Formula & Space group & System & Theory & Remark & Result \\
\hline
rubidium potassium technetium oxide Rb$_{2}$KTcO$_{4}$ & I$\bar{4}$ & at 2.5 GPa & HLE16 & doubtful & relative permittivity ε$_{r}$ (electronic contribution, averaged over directions) 2.733; isotropically averaged refractive index n(λ → ∞) 1.653 \\
La$_{3}$AsO$_{6}$ & R$\bar{3}$ & - & r²SCAN+D3(BJ)-ATM & - & relative permittivity ε$_{r}$ (electronic contribution, averaged over directions) 4.869; isotropically averaged refractive index n(λ → ∞) 2.207; birefringence Δn (n$_{e}$ − n$_{o}$) -0.086 \\
Rb$_{2}$TeBrCl$_{5}$ & Cm & - & DFT (PBEsol) & - & relative permittivity ε$_{r}$ (electronic contribution, averaged over directions) 3.493; isotropically averaged refractive index n(λ → ∞) 1.869 \\
indium gallium molybdenum oxide InGaMo$_{2}$O$_{8}$ & P$\bar{3}$m1 & - & r2SCAN meta-GGA & - & relative permittivity ε$_{r}$ (electronic contribution, averaged over directions) 3.589; isotropically averaged refractive index n(λ → ∞) 1.895; birefringence Δn (n$_{e}$ − n$_{o}$) -0.103 \\